crystal, space group, system, functional, remark, result
gas-phase dissociative electron attachment e⁻ + BH2(NMe3) → BH2⁻ + NMe3, -, -, B2GP-PLYP-D3(BJ)//ωB97X-D3(BJ), not checked against measurements; a ground state's spin is unsure, thermochemical threshold at 0 K 1.47 eV
"indium gallium oxide (amorphous, 1 In per 5 Ga)", -, "O atom (bonded to 3 Ga; 3.87 Å from the defect) at an O vacancy (charge +2; the missing O was bonded to 3 Ga; nearest metals Ga at 2.0 Å, Ga at 2.1 Å, Ga at 2.5 Å, In at 3.0 Å and Ga at 3.3 Å)", r2SCAN, such values missed their lab check; a learned potential made the glass, nuclear quadrupole coupling constant C_Q of ¹⁷O 6.59 MHz; quadrupolar asymmetry parameter ηQ 0.24
amorphous InGaZnO4 of low density (5.24 g/cm³), -, "Zn atom (bonded to 3 O; 2.37 Å from the defect) at an O vacancy (charge +2; the missing O was bonded to 1 In and 3 Zn; nearest metals In at 2.2 Å, Zn at 2.3 Å, Zn at 2.4 Å, Zn at 2.5 Å and Ga at 3.6 Å)", LAK on r2SCAN geometries, such values missed their lab check; a learned potential made the glass; includes a lasting rearrangement of the glass, nuclear quadrupole coupling constant C_Q of ⁶⁷Zn 53.8 MHz
a-Al2O3 with an OH site density of 7.2 sites/nm², -, "reaction O-H* + MoOCl4 → O-MoOCl3* + HCl, 1.11 nm² surface unit cell", optB88-vdW//r2SCAN+rVV10, not checked against measurements; one patch of a glass that a learned potential made; the slab has a lower form, "reaction energy from the separated reactants to the separated products, with the surface annealed -1.30 eV"
gaseous Ir(PF3)3, -, name: tris(trifluorophosphine)iridium, ωB97M-V//ωB97X-D3(BJ), -, Ir 5d component of the MO emptied upon vertical ionization 34 %; P 3p component of the MO emptied upon vertical ionization 23 %; P 3s component of the MO emptied upon vertical ionization 16 %; F 2p component of the MO emptied upon vertical ionization 9 %; Ir 6s component of the MO emptied upon vertical ionization 6 %; fraction of the orbital vacated by vertical ionization not spanned by the occupied free-atom shells 10 %
HfZrO4, P21, "Zn on Hf's site, an ordered alloy", DD-RSH-CAM, -, trap level Et − Ev (0/2-) 2.12 eV; trap depth Ec − Et (0/2-) 4.62 eV
monoclinic O2Zr, -, "Zr-site Si (Si_Zr), M_tot = 1 μ_B at q = +1, M_tot = 0 μ_B at q = 0, metastable state at q = +1", HSE06, -, trap level Et − Ev (1+/0) 0.73 eV; trap depth Ec − Et (1+/0) 4.56 eV
"single hydrogen atom at an oxygen vacancy site in amorphous In-Ga-Zn oxide, cation ratio In:Ga:Zn = 2:3:1", -, "site neighbors: 1 × In and 2 × Ga, 7-site mean, Fermi level: CBM, references: ½O2, ½H2", HSE06, a learned potential made the glass; not checked against measurements, defect formation energy E^f[X^q] for q = +1 3.31 eV
"(N, F) co-doped SrHfO3 perovskite (1 N and 1 F on O sites per 8 f.u.)", -, "minimum-energy configuration among those examined, symmetry P1, at zero applied stress", r2SCAN+rVV10, not checked against measurements, average Sr–ligand bond length 2.692 Å; d_min of Sr bonds 2.487 Å; effective number of neighbours coordinating strontium 8.2; maximum Sr displacement from the ideal position 0.19 Å; average Hf–ligand bond length 2.079 Å; d_min of Hf bonds 1.969 Å
β-Si3N4(0001) surface with 6.0 NH2/nm² and 6.0 NH/nm², -, "reaction N-H* + InMe3 → N-InMe2* + CH4 (first ligand exchange), surface cell area 1.50 nm²", RPBE//r2SCAN+rVV10, r2SCAN+rVV10 missed its lab check on barriers, activation energy from the adsorbed state 1.34 eV; energy of the transition state above the separated reactants 1.25 eV; activation energy of the reverse reaction starting from the adsorbed products 1.45 eV
Cl⁺ fragment ion production via e⁻ + TaF2Cl2 → TaF2Cl + Cl⁺ + 2e⁻ in the gas phase, -, -, PBE0-D3(BJ)//ωB97X-D3(BJ), not checked against measurements, thermochemical threshold at 0 K 17.29 eV
the gas-phase reaction AlCl2(OH) → AlCl2 + OH, -, -, r2SCAN-D4//PBE0-D3(BJ), not checked against measurements, bond dissociation enthalpy (BDE) at 298 K 509.7 kJ mol⁻¹
gaseous Al(OMe)2, -, name: dimethoxoaluminium, ωB97X-D3(BJ), -, Al–O distance (center to ligand) 1.695 Å; θ_O-Al-O 118 deg
theta-CuAl2, I4/mcm, Y on Al's site, r2SCAN, not checked against measurements, "algebraically smallest eigenvalue of Pij, the elastic dipole tensor (positive if the crystal expands) 3.6 eV; P2, elastic dipole tensor eigenvalue with P1 ≤ P2 ≤ P3 (positive for expansion) 9.4 eV; elastic dipole tensor, max. principal value (> 0 for expansion) 19.2 eV"
La/N co-doped CaTiO3 perovskite (1 La replacing Ca and 1 N replacing O per 8 f.u.), -, "zero-stress geometry in P1, lowest-energy atomic arrangement found, axes chosen so that apc ≤ bpc ≤ cpc", r2SCAN+rVV10, "not checked against measurements; functionals disagree on how polar it is; the cell is polar, so this may be a frozen ferroelectric's response; includes local shifts around the defects", point-charge polarization with formal ionic charges 4.8 μC/cm²
Mo3Si, Pm-3n, "(110) surface, outer planes as cut: Mo2/Mo2/Mo2/Si2 at depths of 0.0/0.9/1.7/2.6 Å", optB88-vdW//rev-vdW-DF2, not checked against measurements, work function Φ 4.2 eV